First-principles data

Task: estimate the r²SCAN result for AgInAl4Te8 (C2).
Answer: non-SOC r2SCAN band gap 0.84 eV

Q: What does r²SCAN give for In₂NiCoLa₆ (P1̄)?
A: The V/N is 30.8 A^3/atom.

Task: estimate the r2SCAN+SOC result for ZnAg₂I₄ (I4̄2m).
Answer: SOC-induced split-off energy of the valence band 0.71 eV, spin splitting ΔEVB 0.00 meV and conduction band spin-splitting energy 0.00 meV

Task: estimate the r2SCAN+rVV10 result for Al₂CaSr₂As₄ (C2/m).
Answer: effective mass of electrons 0.29 m_0

Task: estimate the r²SCAN result for NiS (P6₃/m).
Answer: energy width ΔE of the hyperbolic window 0.00 eV and average interband dielectric loss factor ε″ over the 800–2500 nm band 34

Q: What does r2SCAN+rVV10 give for Au₂Ca₃Sb₂ (C2/m)?
A: The shear elastic modulus is 27.3 GPa, the Young's modulus of elasticity is 70.2 GPa, the Poisson's ratio is 0.28, the crystallographic density Dx is 6.86 g cm⁻³, the bulk modulus is 52.5 GPa and the elastic anisotropy index Aᵁ is 0.33.

Q: What does r²SCAN give for Cu3SbS3 (P212121)?
A: The distance between the nearest copper and sulfur atoms is 2.23 Å and the distance between the nearest antimony and sulfur atoms is 2.48 Å.

Q: What does r²SCAN give for SnCu₅ (C2/m)?
A: The Cu-3d N(EF) per eV per Cu atom is 0.094, the Sn-5s N(EF) per eV per Sn atom is 0.068 and the Sn-5p N(EF) per eV per Sn atom is 0.49.